Computed values

| compound | symmetry | theory | result |
|---|---|---|---|
| Ta₂NbW₅ | I4/mmm | r2SCAN | interband ε2 (3 eV) 19; interband ε2 (5 eV) 21 |
| LaScSi | I4/mmm | r2SCAN | interband ε2 (3 eV) 11; interband ε2 (5 eV) 8.8 |
| Ca₂ZnSn | P2₁/m | r2SCAN | interband ε2 (0.5 eV) 5.5; interband ε2 (0.75 eV) 15; interband ε2 (1 eV) 26; interband ε2 (1.25 eV) 36; interband ε2 (1.5 eV) 29; interband ε2 (2 eV) 20 |
| Y₃Pd₂Zn₇ | R3̄m | r2SCAN | interband ε2 (3 eV) 8.5; interband ε2 (5 eV) 7.6 |
| Pd₂Zn₅ | C2/c | r2SCAN | interband ε2 (0.5 eV) 88; interband ε2 (0.75 eV) 56; interband ε2 (1 eV) 39; interband ε2 (1.25 eV) 26; interband ε2 (1.5 eV) 17; interband ε2 (2 eV) 10 |
| SrIn2As | Amm2 | r2SCAN+rVV10 | interband ε2 (0.5 eV) 19; interband ε2 (0.75 eV) 33; interband ε2 (1 eV) 29; interband ε2 (1.25 eV) 22; interband ε2 (1.5 eV) 18; interband ε2 (2 eV) 17 |
| PuTe | Pm3̄m | r2SCAN+rVV10 | interband ε2 (3 eV) 7.8; interband ε2 (5 eV) 14 |
| Ca₄Au₉Al₁₃ | P6̄m2 | r2SCAN | interband ε2 (3 eV) 13; interband ε2 (5 eV) 5.0 |
| Fe | Cmcm | r2SCAN | interband ε2 (0.5 eV) 14; interband ε2 (0.75 eV) 14; interband ε2 (1 eV) 14; interband ε2 (1.25 eV) 14; interband ε2 (1.5 eV) 16; interband ε2 (2 eV) 19 |
| CaRh₂In | Fm3̄m | r2SCAN | interband ε2 (0.5 eV) 29; interband ε2 (0.75 eV) 28; interband ε2 (1 eV) 22; interband ε2 (1.25 eV) 30; interband ε2 (1.5 eV) 22; interband ε2 (2 eV) 18 |
| SrCaCuGeSi₂ | Fmmm | r2SCAN | interband ε2 (3 eV) 13; interband ε2 (5 eV) 7.0 |
| Zr₂Pt₉Sn | P4/mmm | r2SCAN | interband ε2 (0.5 eV) 10; interband ε2 (0.75 eV) 14; interband ε2 (1 eV) 22; interband ε2 (1.25 eV) 43; interband ε2 (1.5 eV) 35; interband ε2 (2 eV) 35 |
| HfTiRu | Imma | r2SCAN | interband ε2 (0.5 eV) 60; interband ε2 (0.75 eV) 62; interband ε2 (1 eV) 53; interband ε2 (1.25 eV) 43; interband ε2 (1.5 eV) 34; interband ε2 (2 eV) 27 |
| Ni₂TaIn | P4/mmm | r2SCAN | interband ε2 (3 eV) 20; interband ε2 (5 eV) 12 |
| Sc₂PtAg | P4/mmm | r2SCAN | interband ε2 (3 eV) 5.5; interband ε2 (5 eV) 10 |
| Sc₄Mg₂Zr | Cmmm | r2SCAN | interband ε2 (3 eV) 10; interband ε2 (5 eV) 3.7 |
| TaNb5Mo6 | Immm | r2SCAN | interband ε2 (0.5 eV) 50; interband ε2 (0.75 eV) 33; interband ε2 (1 eV) 28; interband ε2 (1.25 eV) 28; interband ε2 (1.5 eV) 26; interband ε2 (2 eV) 19 |
| Ga₃Sn | Fm3̄m | r2SCAN | interband ε2 (0.5 eV) 111; interband ε2 (0.75 eV) 32; interband ε2 (1 eV) 38; interband ε2 (1.25 eV) 63; interband ε2 (1.5 eV) 48; interband ε2 (2 eV) 18 |
| Ti2Cu3 | P4/nmm | r2SCAN | interband ε2 (3 eV) 13; interband ε2 (5 eV) 10 |
| WMo₂NiB₃ | Cmcm | r2SCAN | interband ε2 (0.5 eV) 61; interband ε2 (0.75 eV) 61; interband ε2 (1 eV) 46; interband ε2 (1.25 eV) 35; interband ε2 (1.5 eV) 30; interband ε2 (2 eV) 28 |
| MgCoGa3 | Pnma | r2SCAN | interband ε2 (0.5 eV) 80; interband ε2 (0.75 eV) 51; interband ε2 (1 eV) 44; interband ε2 (1.25 eV) 38; interband ε2 (1.5 eV) 28; interband ε2 (2 eV) 22 |
| Sc4Pt3Ga | R-3m | r2SCAN | interband ε2 (0.5 eV) 91; interband ε2 (0.75 eV) 44; interband ε2 (1 eV) 28; interband ε2 (1.25 eV) 16; interband ε2 (1.5 eV) 11; interband ε2 (2 eV) 7.3 |
| CaCu₄Ga | P6̄m2 | r2SCAN | interband ε2 (3 eV) 6.3; interband ε2 (5 eV) 5.5 |
| YRhZn₂ | Cmcm | r2SCAN | interband ε2 (3 eV) 13; interband ε2 (5 eV) 5.4 |